Si, Ag at a substitutional site, net spin 2 μB at charge +1 and 1 μB at charge 0 | hybrid DFT (HSE06) (remark: the spin is unsure; the carrier changes its orbital on the way; from an extrapolated curve; such barriers missed their lab check, and real ones can be far lower) | height of the crossing point above the initial-state minimum in the configuration coordinate diagram, electron capture at q = +1: 1.62 eV
4H-SiC, N in an interstitial position, net spin 1 μB at charge 0 and 0 μB at charge -1, in a metastable form at charge -1 | DD-r²SCAN (remark: from an extrapolated curve; such barriers missed their lab check, and real ones can be far lower) | classical h⁺ capture barrier (CCD curve crossing, q_initial = -1): 0.91 eV
alpha-Al2O3, substitutional Ru impurity at the Al site, net spin 0 μB at charge -1 and 1 μB at charge -2 | DFT (r2SCAN) (remark: one charge is never the lowest (negative U); from an extrapolated curve; such barriers missed their lab check, and real ones can be far lower) | height of the crossing point above the initial-state minimum in the configuration coordinate diagram, electron capture at q = -1: 0.36 eV | activation barrier for capture of an electron at charge -1, Marcus model: 0.35 eV
InGaZnO4 [P2/m], substitutional N impurity at the O site, with its cations ordered, on the O site with 3 In + 1 Zn neighbours at a mean 2.12 Å, net spin 1 μB at charge +4 and 2 μB at charge +3, in a metastable form at charge +3 | HISS (remark: it has rearranged away from the named sites; one charge is never the lowest (negative U); an unsure charge correction; such barriers missed their lab check, and real ones can be far lower) | classical h⁺ capture barrier (CCD curve crossing, q_initial = +3): 0.80 eV
GaAs, Ir in an interstitial position, net spin 1 μB at charge 0 and 0 μB at charge -1 | DFT (r2SCAN) (remark: such barriers missed their lab check, and real ones can be far lower) | height of the crossing point above the initial-state minimum in the configuration coordinate diagram, electron capture at q = 0: 0.03 eV | activation barrier for capture of an electron at charge 0, Marcus model: 0.01 eV
MgO, substitutional S impurity at the O site, net spin 0 μB at charge +4 and 1 μB at charge +3 | DD-r²SCAN (remark: a lower electronic state was found; one charge is never the lowest (negative U); an unsure charge correction; one vibration describes it poorly; from an extrapolated curve; such barriers missed their lab check, and real ones can be far lower) | height of the crossing point above the initial-state minimum in the configuration coordinate diagram, electron capture at q = +4: 2.02 eV
beta-Ga2O3, complex formed by a vacant O site and H in an interstitial position, on the O site with 3 Ga neighbours at a mean 1.91 Å, net spin 0 μB at charge +3 and 1 μB at charge +2, in a metastable form at charge +3 | DD-r²SCAN (remark: it has rearranged away from the named sites; one charge is never the lowest (negative U); the pair isn't bound at some charges; one vibration describes it poorly; from an extrapolated curve; such barriers missed their lab check, and real ones can be far lower) | height of the crossing point above the initial-state minimum in the configuration coordinate diagram, electron capture at q = +3: 0.15 eV | activation barrier for capture of an electron at charge +3, Marcus model: 0.05 eV
InP, substitutional Au impurity at the In site, net spin 2 μB at charge 0 and 1 μB at charge -1 | DD-r²SCAN (remark: the spin is unsure; from an extrapolated curve; such barriers missed their lab check, and real ones can be far lower) | height of the crossing point above the initial-state minimum in the configuration coordinate diagram, electron capture at q = 0: 1.22 eV | classical h⁺ capture barrier (CCD curve crossing, q_initial = -1): 0.32 eV
wurtzite GaN [P63mc], interstitial Au, net spin 0 μB at charge +1 and 1 μB at charge 0, in a metastable form at charge +1 | DFT (r2SCAN) (remark: one vibration describes it poorly; such barriers missed their lab check, and real ones can be far lower) | height of the crossing point above the initial-state minimum in the configuration coordinate diagram, electron capture at q = +1: 0.24 eV | classical h⁺ capture barrier (CCD curve crossing, q_initial = 0): 1.85 eV
Ge, Ir at a substitutional site, net spin 1 μB at charge 0 and 0 μB at charge -1 | HISS (remark: the spin is unsure; from an extrapolated curve; such barriers missed their lab check, and real ones can be far lower) | classical h⁺ capture barrier (CCD curve crossing, q_initial = -1): 0.25 eV
monoclinic HfO2, substitutional Cr impurity at the Hf site, net spin 2 μB at charge 0 and 3 μB at charge -1 | DFT (r2SCAN) (remark: the host also self-traps holes; from an extrapolated curve; such barriers missed their lab check, and real ones can be far lower) | classical h⁺ capture barrier (CCD curve crossing, q_initial = -1): 0.03 eV
CuAu-type In0.5Ga0.5As, vacant In site, net spin 1 μB at charge 0 and 2 μB at charge -1 | HISS (remark: one vibration describes it poorly; from an extrapolated curve; such barriers missed their lab check, and real ones can be far lower) | height of the crossing point above the initial-state minimum in the configuration coordinate diagram, electron capture at q = 0: 0.10 eV | classical h⁺ capture barrier (CCD curve crossing, q_initial = -1): 0.06 eV